Calculated properties

1. TiNbGaAl in Pmmm: DFT-r2SCAN unit cell dimension a 3.911 Å, unit cell dimension b 4.004 Å, lattice parameter c 4.088 Å, ρ_calc 6.159 g/cm^3, mean nearest-neighbor separation 2.799 Å
2. NbTi5C6 in P-3m1, -1.5% uniaxial strain along [0001]: DFT-r2SCAN unit cell dimension a 3.093 Å, lattice parameter c 14.84 Å, ρ_calc 5.461 g/cm^3, mean nearest-neighbor separation 2.164 Å, shortest C nearest-neighbour distance 2.152 Å, longest C bond length in the first coordination shell 2.200 Å
3. CaLaRu2Sn2 in P4mm: DFT-r2SCAN unit cell dimension a 4.592 Å, lattice parameter c 6.978 Å, ρ_calc 6.982 g/cm^3, mean nearest-neighbor separation 2.818 Å, shortest Ru nearest-neighbour distance 2.682 Å, longest Ru bond length in the first coordination shell 2.686 Å
4. MgS in R3m: DFT-r2SCAN unit cell dimension a 4.019 Å, lattice parameter c 29.19 Å, ρ_calc 2.063 g/cm^3, mean nearest-neighbor separation 2.450 Å, S–neighbour distance averaged over the 4 closest atoms 2.452 Å; vs observed: MgS (cubic, Fm-3m): density = 2.68 g/cm³ (298 K)
5. CsLi2Bi in Pmmn: DFT-HSE06 unit cell dimension a 4.900 Å, unit cell dimension b 7.650 Å, lattice parameter c 7.160 Å, ρ_calc 4.403 g/cm^3, mean nearest-neighbor separation 3.063 Å
6. Na3LaO3 in Pm-3m: DFT-r2SCAN unit cell dimension a 4.857 Å, ρ_calc 3.708 g/cm^3, mean nearest-neighbor separation 2.429 Å
7. BeZn4SeTe4 in Imm2, -0.75% biaxial strain in the (001) plane: DFT-r2SCAN unit cell dimension a 4.160 Å, unit cell dimension b 20.93 Å, lattice parameter c 5.952 Å, ρ_calc 5.510 g/cm^3, mean nearest-neighbor separation 2.506 Å, shortest Te nearest-neighbour distance 2.450 Å
8. Ag2CuSiS4 in I-4: DFT-r2SCAN unit cell dimension a 5.588 Å, lattice parameter c 10.31 Å, ρ_calc 4.494 g/cm^3, mean nearest-neighbor separation 2.253 Å
9. CuAl3P2Se2 in P-4m2, +1% biaxial strain in the (001) plane: DFT-r2SCAN unit cell dimension a 3.931 Å, lattice parameter c 11.00 Å, ρ_calc 3.560 g/cm^3, mean nearest-neighbor separation 2.390 Å, shortest P nearest-neighbour distance 2.377 Å, longest P bond length in the first coordination shell 2.385 Å
10. cubic Sr2Si in Fm-3m: DFT-r2SCAN unit cell dimension a 7.631 Å, ρ_calc 3.040 g/cm^3, mean nearest-neighbor separation 3.304 Å, shortest Sr nearest-neighbour distance 3.304 Å, longest Sr bond length in the first coordination shell 3.304 Å
11. CClF3 in Cmc2_1: HSE06+D3 unit cell dimension a 7.281 Å, unit cell dimension b 9.702 Å, lattice parameter c 4.777 Å, ρ_calc 2.056 g/cm^3, mean nearest-neighbor separation 1.414 Å, shortest F nearest-neighbour distance 1.333 Å
12. La7In in Fm-3m: DFT-r2SCAN unit cell dimension a 10.30 Å, ρ_calc 6.612 g/cm^3, mean nearest-neighbor separation 3.641 Å
13. Ca3BeN2O in P4/mmm: DFT-r2SCAN unit cell dimension a 3.504 Å, lattice parameter c 8.110 Å, ρ_calc 2.890 g/cm^3, mean nearest-neighbor separation 1.994 Å
14. PdSiS3 in C2/m, -0.75% uniaxial strain along [010]: r2SCAN+rVV10 unit cell dimension a 14.02 Å, unit cell dimension b 3.377 Å, lattice parameter c 9.118 Å, ρ_calc 3.707 g/cm^3, mean nearest-neighbor separation 2.178 Å, shortest Si nearest-neighbour distance 2.135 Å
15. MgZn5Te6 in P3m1: DFT-r2SCAN unit cell dimension a 4.356 Å, lattice parameter c 21.48 Å, ρ_calc 5.256 g/cm^3, mean nearest-neighbor separation 2.657 Å, shortest Zn nearest-neighbour distance 2.643 Å, longest Zn bond length in the first coordination shell 2.665 Å
16. WMoSiGe3 in Cm: DFT-r2SCAN unit cell dimension a 8.737 Å, unit cell dimension b 3.291 Å, lattice parameter c 6.591 Å, ρ_calc 9.949 g/cm^3, mean nearest-neighbor separation 2.634 Å, lattice angle β of the conventional cell 112.2 deg